Within r²SCAN+rVV10, atomic N adsorbed on GaN(0001), with H on three in four of the top Ga atoms (coverage 0.95 per nm², reacted: NH2 (with H2 from the surface, on Ga)) (remark: not checked against measurements; the slab has an unscreened polarization field; other products may be lower) is found to have a reactive adsorption energy relative to the gas-phase molecule (negative = exothermic) of -4.89 eV.

Within ωB97M-V//r²SCAN+rVV10, aniline adsorbed on bare β-Si3N4(10-10) (coverage 0.76 per nm², reacted: split into C6H6N (on Si) and H (on N), 1 N-H bond opened) (remark: not checked against measurements; other products may be lower) is found to have a reactive adsorption energy relative to the gas-phase molecule (negative = exothermic) of -4.74 eV.